Simulation summary

α-cristobalite SiO2(101) with 4.9 single silanols per nm², C atom (in a molecule with no bond to the surface; bonded to 2 H, O and C; one of 4 alike) of intact adsorbed Si(OEt)4, coverage 0.61 per nm²
functional: r2SCAN ΔSCF on r2SCAN+rVV10 geometries
remark: its lab check passed, but had no case like this
core-level C 1s binding energy (from the vacuum level of the adsorbate-free surface, calibrated to one measured line): 292.44 eV